DFT results

* atomic H adsorbed on Ru(0001), with a quarter layer of O in hcp hollows (2×2), coverage 0.99 per nm²: r²SCAN+rVV10 length of the shortest adsorbate-to-surface H-Ru bond 1.87 Å